DFT-HSE06 run on beta-Si3N4, Rh(i) center, charge +1, spin 1, about S6 symmetry, nucleus: Rh with 6 N at 2.46 Å and 6 Si at 2.81 Å, part of the defect and with the most spin (remark: transition-metal guests' couplings missed their lab check; the orbital term is left out, and may be large) finished: smallest-magnitude principal value of the ¹⁰³Rh hyperfine tensor = 65.8 MHz, middle-magnitude eigenvalue of the ¹⁰³Rh hyperfine tensor A = 65.8 MHz, largest-magnitude principal value of the ¹⁰³Rh hyperfine tensor = 90.3 MHz, core-polarisation contribution to A_iso(Rh-103) = 15.6 MHz
DFT-HSE06 run on monoclinic HfO2, Rh(Hf) center, charge -2, spin 1/2, about C1 symmetry, nucleus: Rh with 5 O at 2.02 to 2.20 Å, part of the defect and with the most spin (remark: transition-metal guests' couplings missed their lab check; the orbital term is left out, and may be large) finished: smallest-magnitude principal value of the ¹⁰³Rh hyperfine tensor = -9.04 MHz, middle-magnitude eigenvalue of the ¹⁰³Rh hyperfine tensor A = 48.2 MHz, largest-magnitude principal value of the ¹⁰³Rh hyperfine tensor = 81.7 MHz, core-polarisation contribution to A_iso(Rh-103) = 15.8 MHz